r2SCAN+rVV10 gives Ta<sub>3</sub>Co<sub>2</sub>B<sub>3</sub>Te (space group C2/m, no. 12) (wavelength: 633, thickness: 10) a least plasma energy over polarisations of 0.71 eV, a ratio of the second-greatest to the greatest of the three principal plasma energies of 0.61, a reflectance at 633 nm of 51 %, a plasmonic quality −ε1/ε2 at 633 nm of 0.00, a lightness L* of 77 and a redness a* of -1.

r²SCAN gives TaW7H (space group Pmm2) a net moment of 0.00 μB per atom.